Simulation summary

When KCoVF$_{6}$ (C2/c, #15) is calculated with PBE+U, the E$_{form}$ is -2.93 eV per atom.

When Mg$_{2}$CdZn$_{2}$S$_{5}$ (R3m, #160) is calculated with MACE-MPA-0 (machine-learned potential), the E$_{form}$ is -1.00 eV per atom.

We ran rSCAN on TaReSe$_{4}$ (P2/m, #10) (remark: doubtful: it includes the strain energy of another functional's geometry) and found that its E$_{form}$ is -0.52 eV per atom.

We ran optB88-vdW on CoNi$_{2}$Cu (P2/m, #10) (remark: doubtful: it includes the strain energy of another functional's geometry) and found that its E$_{form}$ is 0.09 eV per atom.